H:Si(100)-2×1 with both atoms of every dimer singly terminated, reaction Si-H* + PCl3 → Si-PCl2* + HCl (ligand exchange on a hydrogen-ended surface), simulation cell of area 1.18 nm² by transition-state theory on HSE06-D3(BJ)//r2SCAN+rVV10 with a CCSD(T) cluster correction (remark: not checked against measurements; a lower path may exist) → lg(r/s⁻¹) per vacant site for reaction from the gas phase at 100 °C and 1 Torr -24.3, lg(r/s⁻¹) per vacant site for reaction from the gas phase at 200 °C and 1 Torr -18.7, lg(r/s⁻¹) per vacant site for reaction from the gas phase at 300 °C and 1 Torr -15.1, lg(r/s⁻¹) per vacant site for reaction from the gas phase at 400 °C and 1 Torr -12.5, log10 of the first-order rate constant in s⁻¹ for barrier crossing from the adsorbed state at 100 °C -17.6, log10 of the first-order rate constant in s⁻¹ for barrier crossing from the adsorbed state at 200 °C -11.2
glassy AlOF, ligand transfer F* + SiHCl(CH3)2 → H* + SiFCl(CH3)2, which hands H to a top Al atom (originally bonded to 4 F and 2 O), cell area 1.39 nm² by transition-state theory on RPBE//r2SCAN+rVV10 (remark: r2SCAN+rVV10 missed its lab check on barriers; a lower path may exist; one site of one small amorphous model; the barrier may be largely the molecule's release from another site; the starting site has a lower form) → lg(r/s⁻¹) per free surface site at 150 °C, starting from the gas at a pressure of 1 Torr -24.1, lg(r/s⁻¹) per free surface site at 250 °C, starting from the gas at a pressure of 1 Torr -19.6, lg(r/s⁻¹) per free surface site at 350 °C, starting from the gas at a pressure of 1 Torr -16.5
a-SiO₂ (1.4 free OH nm⁻²), etch step (*O)2SiF2 + HF(g) → (*O)SiF3 + *OH (HF breaking the Si-O back bond; once the site has reacted with 1 HF), Si site with initial bond lengths Si-F 1.58, 1.58 Å and Si-O 1.59, 1.61 Å, breaking the 1.59 Å bond, 1.45 nm² cell by transition-state theory on r2SCAN+rVV10 (remark: this method missed its lab check on barriers; one patch of a glass that a learned potential made; one site of one small amorphous model; the surface is metastable, as it has a lower form) → log10 of the rate of passage through the TS in s⁻¹ per free site from the gas-phase reactant at 1 Torr and 25 °C -4.6, log10 of the rate of passage through the TS in s⁻¹ per free site from the gas-phase reactant at 1 Torr and 250 °C -1.7, log10 of the rate of passage through the TS in s⁻¹ per free site from the gas-phase reactant at 1 Torr and 600 °C -0.1, base-10 logarithm of the first-order rate constant in s⁻¹ for reaction of the adsorbed reactant at 25 °C -3.2, base-10 logarithm of the first-order rate constant in s⁻¹ for reaction of the adsorbed reactant at 250 °C 3.4, base-10 logarithm of the first-order rate constant in s⁻¹ for reaction of the adsorbed reactant at 600 °C 6.9
otherwise H-passivated Ge(001)-2×1 surface, reaction Si3H8(g) → Si2H5* + SiH3* (dissociative adsorption; Si2H5 goes to the Ge atom and SiH3 to the Sn atom) at neighbouring atoms of two dimers in one row (bare Ge and bare Sn), surface supercell of 2.56 nm² by transition-state theory on HSE06-D3(BJ)//r2SCAN+rVV10 with a ωB97M-V cluster correction (remark: r2SCAN+rVV10 missed its lab check on barriers; a lower path may exist) → log rate (base 10, s⁻¹ per free site) with the gas at 1 Torr as the initial state, at 300 °C -1.4, log rate (base 10, s⁻¹ per free site) with the gas at 1 Torr as the initial state, at 400 °C -1.2, log rate (base 10, s⁻¹ per free site) with the gas at 1 Torr as the initial state, at 500 °C -1.1, log₁₀ of the first-order rate constant for reaction from the adsorbed state, in s⁻¹, at 300 °C 4.6, log₁₀ of the first-order rate constant for reaction from the adsorbed state, in s⁻¹, at 400 °C 5.7, log₁₀ of the first-order rate constant for reaction from the adsorbed state, in s⁻¹, at 500 °C 6.5
Ge(110) with a monolayer of H (one on each outermost Ge atom), etch step (*Ge)(*GeH)2Ge(NH2) + H2O(g) → (*Ge)(*GeH)Ge(NH2)(OH) + *GeH2 (H2O breaking the Ge-Ge chain bond), in-plane cell area of 1.36 nm² by transition-state theory on rev-vdW-DF2//r2SCAN+rVV10 (remark: r2SCAN+rVV10 missed its lab check on barriers) → log10 of the rate of passage through the TS in s⁻¹ per free site from the gas-phase reactant at 1 Torr and 25 °C -28.8, log10 of the rate of passage through the TS in s⁻¹ per free site from the gas-phase reactant at 1 Torr and 250 °C -15.8, log10 of the rate of passage through the TS in s⁻¹ per free site from the gas-phase reactant at 1 Torr and 600 °C -8.8, base-10 logarithm of the first-order rate constant in s⁻¹ for reaction of the adsorbed reactant at 25 °C -24.5, base-10 logarithm of the first-order rate constant in s⁻¹ for reaction of the adsorbed reactant at 250 °C -9.5, base-10 logarithm of the first-order rate constant in s⁻¹ for reaction of the adsorbed reactant at 600 °C -1.5
a-Si₃N₄ with 4.3 NH₂/nm² and 4.3 NH/nm², etch step (*N)2(*NH)Si(NH2) + HCl(g) → (*N)2(*NH)SiCl + NH3(g) (HCl replacing NH2), Si site with initial Si-N bond lengths of 1.71, 1.71, 1.81 and 1.85 Å, cleavage of the 1.71 Å bond, 1.16 nm² surface cell by transition-state theory on HSE06-D3(BJ)//r2SCAN+rVV10 (remark: r2SCAN+rVV10 missed its lab check on barriers; a higher saddle may lie on the way; its edge-sharing tetrahedra may be unusually reactive; one patch of a glass that a learned potential made; one site of one small amorphous model; the saddle covers only a later part of the step; the surface is metastable, as it has a lower form) → log10 of the rate of passage through the TS in s⁻¹ per free site from the gas-phase reactant at 1 Torr and 600 °C -1.3
bare GaSb(110), reaction PH3(g) → PH2* + H* (dissociative adsorption; PH2 goes to the Ga atom and H to the Sb atom) at two bonded surface atoms (bare Ga and bare Sb), surface supercell of 1.58 nm² by transition-state theory on HSE06-D3(BJ)//r2SCAN+rVV10 (remark: r2SCAN+rVV10 missed its lab check on barriers) → log rate (base 10, s⁻¹ per free site) with the gas at 1 Torr as the initial state, at 400 °C -1.4, log rate (base 10, s⁻¹ per free site) with the gas at 1 Torr as the initial state, at 550 °C -0.6, log rate (base 10, s⁻¹ per free site) with the gas at 1 Torr as the initial state, at 700 °C 0.0, log₁₀ of the first-order rate constant for reaction from the adsorbed state, in s⁻¹, at 400 °C 2.1, log₁₀ of the first-order rate constant for reaction from the adsorbed state, in s⁻¹, at 550 °C 4.1, log₁₀ of the first-order rate constant for reaction from the adsorbed state, in s⁻¹, at 700 °C 5.4
diamond (111) face with all other surface sites capped by H atoms, reaction PH3(g) → PH2* + H* (dissociative adsorption) at two neighbouring top atoms (bare C and bare C), surface supercell of 0.88 nm² by transition-state theory on r2SCAN+rVV10 (remark: this method missed its lab check on barriers; a spin crossing wasn't calculated; a structure isn't fully relaxed; its electronic state is in doubt) → log rate (base 10, s⁻¹ per free site) with the gas at 1 Torr as the initial state, at 700 °C 4.3, log rate (base 10, s⁻¹ per free site) with the gas at 1 Torr as the initial state, at 900 °C 4.3, log rate (base 10, s⁻¹ per free site) with the gas at 1 Torr as the initial state, at 1100 °C 4.2
clean 4H-SiC(112̄0), etch step CH2F2(g) → CH2 (on 1 Si) + 2 F (each on 1 Si) (CH2F2 breaking its C-F bond), cell area 1.07 nm² by transition-state theory on HSE06-D3(BJ)//r2SCAN+rVV10 (remark: not checked against measurements; a lower path may exist; a spin crossing wasn't calculated; its electronic state is in doubt) → lg(r/s⁻¹) per free surface site at 25 °C, starting from the gas at a pressure of 1 Torr 0.9, lg(r/s⁻¹) per free surface site at 250 °C, starting from the gas at a pressure of 1 Torr 1.5, lg(r/s⁻¹) per free surface site at 600 °C, starting from the gas at a pressure of 1 Torr 2.1, log10 of the first-order rate constant in s⁻¹ for reaction of the adsorbed reactant at 25 °C 3.0, log10 of the first-order rate constant in s⁻¹ for reaction of the adsorbed reactant at 250 °C 7.4, log10 of the first-order rate constant in s⁻¹ for reaction of the adsorbed reactant at 600 °C 9.8
(100) LiF surface, ligand transfer F* + SiH2Cl2 → Cl* + SiH2FCl, which hands Cl to a top Li atom (originally bonded to 5 F), cell area 1.18 nm² by transition-state theory on rev-vdW-DF2//r2SCAN+rVV10 (remark: r2SCAN+rVV10 missed its lab check on barriers; a higher saddle may lie on the way; a lower path may exist; the saddle may be that of another motion) → lg(r/s⁻¹) per free surface site at 150 °C, starting from the gas at a pressure of 1 Torr -9.2, lg(r/s⁻¹) per free surface site at 250 °C, starting from the gas at a pressure of 1 Torr -7.2, lg(r/s⁻¹) per free surface site at 350 °C, starting from the gas at a pressure of 1 Torr -5.8, log10 of the first-order rate constant in s⁻¹ for reaction of the adsorbed reactant at 150 °C -0.4, log10 of the first-order rate constant in s⁻¹ for reaction of the adsorbed reactant at 250 °C 2.0, log10 of the first-order rate constant in s⁻¹ for reaction of the adsorbed reactant at 350 °C 3.6
Si₀.₅Ge₀.₅(100) surface with every dimer capped by OH at Si and H at Ge, on alternating sides of the row, reaction O-H* + InMe3 → O-InMe2* + CH4 (first ligand exchange), surface supercell of 1.22 nm² by transition-state theory on rev-vdW-DF2//r2SCAN+rVV10 (remark: r2SCAN+rVV10 missed its lab check on barriers; one random arrangement of the alloy) → log rate (base 10, s⁻¹ per free site) with the gas at 1 Torr as the initial state, at 100 °C 2.0, log rate (base 10, s⁻¹ per free site) with the gas at 1 Torr as the initial state, at 200 °C 1.4, log rate (base 10, s⁻¹ per free site) with the gas at 1 Torr as the initial state, at 300 °C 1.0, log rate (base 10, s⁻¹ per free site) with the gas at 1 Torr as the initial state, at 400 °C 0.8, log₁₀ of the first-order rate constant for reaction from the adsorbed state, in s⁻¹, at 100 °C 5.0, log₁₀ of the first-order rate constant for reaction from the adsorbed state, in s⁻¹, at 200 °C 6.6
clean ZnS(110) in the B3 (zinc-blende) structure, etch step CF3I(g) → CF3 (on 1 S) + I (on 1 Zn) (CF3I breaking its C-I bond), cell area 1.22 nm² by transition-state theory on RPBE//r2SCAN+rVV10 (remark: not checked against measurements) → lg(r/s⁻¹) per free surface site at 25 °C, starting from the gas at a pressure of 1 Torr -32.9, lg(r/s⁻¹) per free surface site at 250 °C, starting from the gas at a pressure of 1 Torr -18.1, lg(r/s⁻¹) per free surface site at 600 °C, starting from the gas at a pressure of 1 Torr -10.1
non-crystalline Ta₂O₅ bearing 4.7 surface OH groups per nm², reaction O-TaCl4* + H2O → O-TaCl3(OH)* + HCl (co-reactant's ligand exchange; following O-H* + TaCl5 → O-TaCl4* + HCl; the grafted Ta is bonded to one O of the surface; one surface proton has also moved), simulation cell of area 1.27 nm² by transition-state theory on HSE06-D3(BJ)//r2SCAN+rVV10 (remark: r2SCAN+rVV10 missed its lab check on barriers; one patch of a glass that a learned potential made; the barrier may be largely the molecule's release from another site; the products lie above the transition state; the reference surface relaxed to a lower form) → lg(r/s⁻¹) per vacant site for reaction from the gas phase at 200 °C and 1 Torr 0.8, lg(r/s⁻¹) per vacant site for reaction from the gas phase at 300 °C and 1 Torr 1.0, lg(r/s⁻¹) per vacant site for reaction from the gas phase at 400 °C and 1 Torr 1.1, log10 of the first-order rate constant in s⁻¹ for barrier crossing from the adsorbed state at 100 °C -0.1, log10 of the first-order rate constant in s⁻¹ for barrier crossing from the adsorbed state at 200 °C 2.5, log10 of the first-order rate constant in s⁻¹ for barrier crossing from the adsorbed state at 300 °C 4.1
glassy HfF₄, ligand transfer F* + Zn(CH3)2 → CH3* + ZnF(CH3), which hands CH3 to a top Hf atom (originally bonded to 6 F), cell area 1.39 nm² by transition-state theory on RPBE//r2SCAN+rVV10 (remark: r2SCAN+rVV10 missed its lab check on barriers; one site of one small amorphous model; the products lie above the transition state; this method's largest rise lies between other states) → lg(r/s⁻¹) per free surface site at 150 °C, starting from the gas at a pressure of 1 Torr -6.7, lg(r/s⁻¹) per free surface site at 250 °C, starting from the gas at a pressure of 1 Torr -5.3, lg(r/s⁻¹) per free surface site at 350 °C, starting from the gas at a pressure of 1 Torr -4.3
hydroxylated monoclinic HfO2(-111), with 2.3 terminal OH and 2.3 bridging OH per nm², reaction O-Zr(C5H5)(NMe2)2* + H2O → O-Zr(C5H5)(NMe2)(OH)* + HNMe2 (co-reactant's ligand exchange; following O-H* + ZrCp(NMe2)3 → O-Zr(C5H5)(NMe2)2* + HNMe2; the grafted Zr is bonded to two O of the surface), 1.31 nm² cell by transition-state theory on HSE06-D3(BJ)//r2SCAN+rVV10 (remark: r2SCAN+rVV10 missed its lab check on barriers; a higher saddle may lie on the way; the barrier may be largely the molecule's release from another site) → log rate (base 10, s⁻¹ per free site) with the gas at 1 Torr as the initial state, at 300 °C -6.4, log rate (base 10, s⁻¹ per free site) with the gas at 1 Torr as the initial state, at 400 °C -5.2, log₁₀ of the first-order rate constant for reaction from the adsorbed state, in s⁻¹, at 100 °C -15.1, log₁₀ of the first-order rate constant for reaction from the adsorbed state, in s⁻¹, at 200 °C -9.2, log₁₀ of the first-order rate constant for reaction from the adsorbed state, in s⁻¹, at 300 °C -5.4, log₁₀ of the first-order rate constant for reaction from the adsorbed state, in s⁻¹, at 400 °C -2.7
clean (110) surface of InP, etch step CF4(g) → CF3 (on 1 P) + F (on 1 In) (CF4 breaking its C-F bond), cell area 1.47 nm² by transition-state theory on HSE06-D3(BJ)//r2SCAN+rVV10 (remark: not checked against measurements) → lg(r/s⁻¹) per free surface site at 25 °C, starting from the gas at a pressure of 1 Torr -42.0, lg(r/s⁻¹) per free surface site at 250 °C, starting from the gas at a pressure of 1 Torr -22.7, lg(r/s⁻¹) per free surface site at 600 °C, starting from the gas at a pressure of 1 Torr -12.2, log10 of the first-order rate constant in s⁻¹ for reaction of the adsorbed reactant at 25 °C -34.7, log10 of the first-order rate constant in s⁻¹ for reaction of the adsorbed reactant at 250 °C -14.5